DFT results

According to DFT-r2SCAN, an O atom (bonded to 2 In, 1 Ga and 1 Zn; 3.39 Å from the defect) at an O vacancy holding one H (charge -1; as H on metal; the missing O was bonded to 2 In and 2 Zn; nearest metals Zn at 1.7 Å, Zn at 1.9 Å, In at 2.7 Å, In at 2.7 Å and Ga at 3.2 Å) in amorphous InGaZnO4 (cooled at 270 K/ps) (remark: not checked against measurements; a learned potential made the glass; metals trap two of the electrons, and in HSE06 such forms are almost never as stable as charge +1; includes a lasting rearrangement of the glass; without the cell's charged background, about 0.2 eV higher per unit of positive charge; with the core hole its sign may differ) has an initial-state O 1s core-level shift (CLS) from the mean O binding energy in the defect-free film of 0.11 eV and an O 1s binding energy shift without final-state effects, relative to the same atom in the absence of the defect of 0.13 eV.